According to ωB97M-V without VV10//ωB97X-D3(BJ), gaseous La(vinyl)3 (name: trivinyllanthanum) (remark: not checked against measurements) has a mean static electronic polarizability of 18.1 Å³.

At the ωB97M-V without VV10//ωB97X-D3(BJ) level, gaseous Hf(allyl)(NMe2)3 (name: (allyl)tris(dimethylamido)hafnium) (remark: not checked against measurements) shows a mean static electronic polarizability of 27.5 Å³.